Simulation summary

[PBEsol] ZnSr2N2 (space group #139), (100)-plane biaxial strain: +2%: energy relative to the unstrained structure = 7.634 meV/atom, average in-plane stress (σxx + σyy)/2 (tensile > 0) = 3.288 GPa